NbTa2Pt2Al4 in C222, no. 21, at a pressure of 4 GPa by DFT-HSE06 → electronic density of states near the Fermi level (within about 0.2 eV) 0.538 states/eV per atom
Pd2Pt6Si in Immm, no. 71 by DFT-r2SCAN → electronic density of states near the Fermi level (within about 0.2 eV) 0.987 states/eV per atom